First-principles data

formula & case & theory & isotropic ¹⁴N hyperfine coupling a [MHz] & axial ¹⁴N hyperfine coupling b (A∥ = a + 2b) [MHz] & quadrupole coupling eQVzz/h of ¹⁴N [MHz] & net spin on the atom (in its Voronoi cell) [electrons] \\
\hline
wurtzite gallium nitride & defect pair of an O dopant on a N site and a Li dopant on a Ga site, charge +1, spin 1, about C1 symmetry, nucleus: N with 3 Ga at 1.95 Å and 1 Li at 2.31 Å, with the most spin, mean of 2 alike & DD-PBE0 on HSE06 geometries & 11.2 & 16.4 & 3.94 & 0.707 \\
w-aluminum nitride & defect pair of a Sc dopant on an Al site and a Li dopant on an Al site, charge -1, spin 1/2, about Cs symmetry, nucleus: N with 2 Al at 1.85 Å, 1 Sc at 2.05 Å and 1 Li at 2.29 Å, with the most spin & DD-PBE0 on HSE06 geometries & 20.1 & 33.0 & 5.75 & 0.715 \\